Simulation summary

## NaSrAs (space group F-43m)
SCAN results
energy of formation: -1.00 eV per atom

## HfCoZn (space group Cmcm)
rev-vdW-DF2 results
volume: 14.8 Å³ per atom